DFT results

When RbSrCo<sub>2</sub>Br<sub>8</sub> [P-1, #2] is calculated with r²SCAN+U+rVV10, the conduction-band effective mass at 5° from the a axis is 9.9 m_e and the effective mass m<sub>n</sub>* for electrons 7° away from the c axis is 41 m_e.
When InTa<sub>2</sub>F<sub>11</sub> [Ibam, #72] is calculated with DFT (r2SCAN), the electron mass parallel to the b-axis is 2.6 m_e and the electron mass parallel to the a-axis is 2.9 m_e.
We ran r²SCAN+rVV10 on CsRb<sub>2</sub>Sb<sub>2</sub>Cl<sub>9</sub> [P-3m1, #164] and found that its conduction-band effective mass parallel to the ab plane is 0.94 m_e and its electron mass parallel to the c-axis is 0.59 m_e.
We ran r²SCAN+U on Ca<sub>2</sub>MnV<sub>2</sub>O<sub>8</sub>·2H<sub>2</sub>O [P-1, #2] and found that its conduction-band effective mass at 13° from [1−10] is 3.4 m_e, its conduction-band effective mass at 17° from [110] is 5.3 m_e and its conduction-band effective mass at 12° from the normal to the (001) plane is 11 m_e.
When La<sub>4</sub>FeOS<sub>6</sub> [P6<sub>3</sub>mc, #186] is calculated with DFT (r2SCAN), the electron mass parallel to the c-axis is 2.2 m_e.
When Li<sub>2</sub>ErTmS<sub>4</sub> [P2/m, #10] is calculated with DFT (r2SCAN), the effective mass of electrons at an angle of 5° to the normal of the (100) plane is 0.57 m_e and the electron effective mass perpendicular to that direction is 0.44 m_e.
When C<sub>7</sub>H<sub>16</sub>NPSi [P2<sub>1</sub>/m, #11] is calculated with r²SCAN+rVV10, the conduction-band effective mass at 11° from [10−1] is 2.5 m_e, the conduction-band effective mass at 4° from [101] is 8.7 m_e and the electron mass parallel to the b-axis is 17 m_e.
We ran DFT (r2SCAN) on KNaCmF<sub>6</sub> [P-3, #147] and found that its conduction-band effective mass parallel to the ab plane is 9.1 m_e and its electron mass parallel to the c-axis is 11 m_e.
We ran r²SCAN+rVV10 on C<sub>15</sub>H<sub>14</sub>O<sub>2</sub> [P-1, #2] and found that its conduction-band effective mass at 4° from the a axis is 2.2 m_e and its electron effective mass at 5° from the normal to the ac plane is 4.4 m_e.
When C<sub>26</sub>H<sub>34</sub>Br<sub>2</sub>N<sub>2</sub> [P-1, #2] is calculated with r²SCAN+rVV10, the conduction-band effective mass at 15° from [10−1] is 1.6 m_e and the conduction-band effective mass at 15° from [101] is 5.7 m_e.
We ran DFT (r2SCAN) on K2LiReO4 [I-4] and found that its conduction-band effective mass parallel to the ab plane is 6.3 m_e and its electron mass parallel to the c-axis is 9.3 m_e.
We ran DFT (r2SCAN) on BiBO<sub>3</sub> [P2<sub>1</sub>/c, #14] and found that its effective mass of electrons at an angle of 5° to the normal of the (100) plane is 0.85 m_e, its electron mass parallel to the b-axis is 1.6 m_e and its effective mass m<sub>n</sub>* for electrons 5° away from the c axis is 2.1 m_e.